Computed values

[PET-OMAD-S (machine-learned potential)] SnSiGe2 in P-4m2, #115: highest Γ-point phonon frequency of the simulation cell = 357.6 cm^-1, ΔH_mix relative to SiGe (F-43m) and SnGe (F-43m) = 38.44 meV/atom
[MACE-MPA-0 (machine-learned potential)] CoNiAs in P4/nmm, #129: highest Γ-point phonon frequency of the simulation cell = 319.3 cm^-1
[optB88-vdW] WSe2 in R-3m: highest Γ-point phonon frequency of the simulation cell = 259.2 cm^-1
[SevenNet-l3i5 (machine-learned potential)] Ga2CO in P-4m2, #115: highest Γ-point phonon frequency of the simulation cell = 650.3 cm^-1
[r2SCAN+D3(BJ)] InSbSTe2 in C2/m, #12: highest Γ-point phonon frequency of the simulation cell = 242.4 cm^-1
[DFT (PBEsol)] gallium nitride (GaN): highest Γ-point phonon frequency of the simulation cell = 677.9 cm^-1
[PET-MAD-S 1.6+D3(BJ) (machine-learned potential)] SiGeS3Se in P1, #1: highest Γ-point phonon frequency of the simulation cell = 549.9 cm^-1, ΔH_mix relative to Si2S3Se (Cm) and Ge2S3Se (Cm) = 5.826 meV/atom
[DFT (PBEsol)] LaLuNb2O8 in Cm, #8: highest Γ-point phonon frequency of the simulation cell = 848.9 cm^-1, ΔH_mix relative to LaNbO4 (Cmc21) and LuNbO4 (Cmc21) = 9.898 meV/atom
[DFT (r2SCAN)] SrLuCuS3 in Cmcm, #63: highest Γ-point phonon frequency of the simulation cell = 307.9 cm^-1
[DFT (r2SCAN)] magnesium metastannate (MgSnO3) in Amm2, #38: highest Γ-point phonon frequency of the simulation cell = 763.1 cm^-1
[PET-OMAD-S (machine-learned potential)] ZrVW in Imma: highest Γ-point phonon frequency of the simulation cell = 319.1 cm^-1
[GFN1-xTB (tight binding)] zirconium disulfide (ZrS2) in P2_1/c, #14: highest Γ-point phonon frequency of the simulation cell = 372.9 cm^-1